First-principles data

[PET-OMat-S (machine-learned potential)] Co3PtNi2 (P3m1), (11-20) surface plane, 6.4 Å thick film: surface energy = 2.22 J/m²
[PET-OMAD-S (machine-learned potential)] Ag3Al (C2/m), (1 0 0) surface plane, 4.0 Å thick film: surface energy = 1.20 J/m²
[DFT (PBEsol)] BaAl2Te4 (P4/nbm), (1 0 1) surface plane, 5.2 Å thick film: surface energy = 0.24 J/m²
[r2SCAN meta-GGA] Rh3BSn (P4/mbm), (1 0 0) surface plane, 11.4 Å thick film: surface energy = 1.74 J/m²
[DFT (PBEsol)] FrCdP (P4/nmm), (1 0 0) surface plane, 15.7 Å thick film: surface energy = 0.41 J/m²
[r2SCAN meta-GGA] Cd3Hg2SeTe4 (Imm2), (1 0 0) surface plane, 4.6 Å thick film: surface energy = 0.19 J/m²
[MACE-MPA-0 (machine-learned potential)] Ti2Co2Al (P4/mbm), (1 0 0) surface plane, 10.1 Å thick film: surface energy = 2.20 J/m²
[MACE-MPA-0 (machine-learned potential)] TiNiAl2 (Cmcm), (0 0 1) surface plane, 9.4 Å thick film: surface energy = 1.91 J/m²
[DFT (PBEsol)] Sr2ScO3F (P4/nmm), (100) surface, 6.0 Å film: surface energy = 0.87 J/m²
[CHGNet 0.3.0 (machine-learned potential)] beta-wolfram, (3 1 1) surface plane, 3.6 Å thick film: surface energy = 2.84 J/m²; vs experiment: W (Im-3m): mean surface energy 2.9 J/m² (crystal-vapor)
[MS-PBEl] wurtzite cadmium(II) oxide (P6_3mc), (10-10) surface plane, 12.6 Å thick film (remark: doubtful: it includes the strain energy of another functional's geometry): surface energy = 0.72 J/m²; vs experiment: CdO (Fm-3m): mean surface energy 0.5 J/m² (rough surface enthalpy from heat of dissolution of powder, heat of solution calorimetry)
[PET-MAD-S 1.6 (machine-learned potential)] Pd7AlGe2 (I4/mmm), (1 0 0) surface plane, 8.0 Å thick film: surface energy = 1.43 J/m²
[r2SCAN+SOC] Pt2Cu (Cmcm), (0 0 1) surface plane, 9.7 Å thick film: surface energy = 2.10 J/m²
[HSE06 hybrid DFT] Ta2Nb4CN5 (C2/m), (1 0 0) surface plane, 11.3 Å thick film (remark: doubtful: it includes the strain energy of another functional's geometry): surface energy = 2.65 J/m²
[r2SCAN+D3(BJ)] AuZn5 (P2_1/m), (0 1 0) surface plane, 16.0 Å thick film: surface energy = 1.36 J/m²
[PET-OMAD-S (machine-learned potential)] La2PtSe (P63/mmc), (11-20) surface, 8.2 Å film: surface energy = 0.78 J/m²
[DFT (PBEsol)] Pb4Se3Te (P21/m), (100) surface, 10.1 Å film (remark: doubtful: the cells may differ in a second way, such as a distortion that only some of them made, so their differences needn't come from the stated change): surface energy = 0.38 J/m²
[DFT-LDA] CsLiZrF6 (P312), (11-20) surface plane, 5.5 Å thick film (remark: doubtful: it includes the strain energy of another functional's geometry): surface energy = 0.31 J/m²
[HSE06 hybrid DFT] Ni4Si (I4/m), (1 1 0) surface plane, 11.5 Å thick film (remark: doubtful: it includes the strain energy of another functional's geometry): surface energy = 2.39 J/m²
[PET-MAD-S 1.6 (machine-learned potential)] Cs2KIrF6 (Fm-3m), (1 1 0) surface plane, 12.8 Å thick film: surface energy = 0.45 J/m²
[DFT (PBEsol)] BaVAs2O8 (C2/m), (1 0 0) surface plane, 8.2 Å thick film: surface energy = 0.62 J/m²
[DFT-LDA] Mg2ZrTi (P4mm), (110) surface, 6.3 Å film (remark: doubtful: it includes the strain energy of another functional's geometry): surface energy = 1.39 J/m²
[HSE06 hybrid DFT] InBN2 (I-42d), (1 1 0) surface plane, 9.5 Å thick film: surface energy = 1.21 J/m²
[PET-OMat-S (machine-learned potential)] La3RhAl3Ge2 (P-62m), (10-10) surface, 18.7 Å film: surface energy = 0.83 J/m²